[DFT (r2SCAN)] monoclinic As1 S2 Se1 Sn4 (P2/m, #10), neutral As_Se, periodic cell with 32 atoms: density of states N(E) averaged over approximately EF ± 0.4 eV = 0.339 states/eV per atom
[DFT-PBEsol] rhombohedral Bi3 In3 Se8 (R-3m, #166), Te_Bi, sublattice concentration 1/6: substitutional energy = 1.33 eV
[DFT (LDA)] tetragonal As1 Ni10 P1 V2 (I4/mmm, #139): density of states N(E) averaged over approximately EF ± 0.4 eV = 1.036 states/eV per atom, spin polarisation in the vicinity of the Fermi level = 13.94 %, largest local spin magnetic moment μ_spin = 0.445 Bohr magnetons, E_mix (ref. VNi5As and VNi5P, both P4/mmm) = 11.76 meV/atom
[DFT-PBEsol] monoclinic Mg1 O8 Sn3 Zn1 (Cm, #8), neutral Zn_Sn (site 2 of 2), periodic cell with 26 atoms: net spin magnetization integrated over the cell = 2 Bohr magnetons, largest local spin magnetic moment μ_spin = 0.277 Bohr magnetons